Simulation summary

Crystal & Symmetry & System & Functional & Remark & ΔHf [eV/atom] & experiment \\
\hline
Bi4Sb4S6Te3Se3 & Pm & - & PBE+D3(BJ) & - & -0.28 & - \\
ordered Sn0.5Si0.5O2 & Cmmm, #65 & - & rev-vdW-DF2 & doubtful: it includes the strain energy of another functional's geometry & -2.21 & - \\
Y2HfGeO7 & Cm, #8 & - & DFT (PBE) & doubtful: it includes the strain energy of another functional's geometry & -3.06 & - \\
Na2Te (sodium telluride) & Fm-3m, #225 & - & rSCAN & doubtful: it includes the strain energy of another functional's geometry & -1.10 & formation enthalpy = -351.3 kJ/mol, or -1.214 eV/atom (298 K) \\
CdSiO3 (cadmium metasilicate) & Cm, #8 & - & MACE-MPA-0 (machine-learned potential) & - & -1.99 & CdSiO3 (monoclinic, P21/c): formation enthalpy = -2.465 eV/atom (298 K) \\
Zr2TaTiSi8 & Cm, #8 & - & SCAN & doubtful: it includes the strain energy of another functional's geometry & -0.49 & - \\
Ag2S (silver sulphide) & P4_32_12, #96 & - & DFT (PBEsol) & - & -0.04 & Ag2S (α): formation enthalpy = -31.8 kJ/mol (298 K) \\
B1 scandium monosulfide & - & - & DFT (PBE) & doubtful: it includes the strain energy of another functional's geometry & -1.88 & formation enthalpy = -413 kJ/mol (NaCl type, 298 K) \\
monoclinic InGaO3 & - & - & PBEsol+D3(BJ) & doubtful: it includes the strain energy of another functional's geometry & -1.73 & - \\
ordered InAs0.75Sb0.25 & P-43m, #215 & - & LAK & - & -0.40 & - \\
ScInAlN3 & P3m1, #156 & - & DFT (PBE) & - & -0.83 & - \\
RbK2AgCr2O8 & P-3m1, #164 & - & DFT (PBE) & - & -1.81 & - \\
LaAu & Cmcm, #63 & - & DFT (r2SCAN) & - & -0.92 & - \\
HfSi2N4 & Cc, #9 & - & SevenNet-l3i5 (machine-learned potential) & - & -1.14 & - \\
CsCl-type MgPd & - & - & DFT (PBE) & - & -0.73 & - \\
Pb6SSe5 & C2/m, #12 & - & PET-OMat-S (machine-learned potential) & - & -0.56 & - \\
InAlPSb & P3m1, #156 & - & PET-MAD-S 1.6 (machine-learned potential) & - & -0.26 & - \\
TlAlPAs & Pm, #6 & - & PET-OMat-S (machine-learned potential) & - & -0.15 & - \\
CrSi2-type tantalum digermanide & - & - & DFT (PBEsol) & - & -0.31 & - \\
ordered WSe0.5Te1.5 & Pm, #6 & free-standing 2D crystal, 1L & PBE+D3(BJ) & - & -0.03 & - \\
Tl2ScAlF8 & I4/mmm, #139 & - & DFT (PBEsol) & - & -3.14 & - \\
3R-tungsten disulphide & R3m, #160 & free-standing 2D crystal, 1L & PET-MAD-S 1.6+D3(BJ) (machine-learned potential) & - & -0.92 & - \\
1T-TaS2 & P-3m1 & - & rev-vdW-DF2 & - & -1.18 & TaS2 (phase not stated): formation enthalpy = -84.6 kcal/mol (298 K) \\
Sr3LaSi8 & C222, #21 & - & DFT (LDA) & - & -0.53 & - \\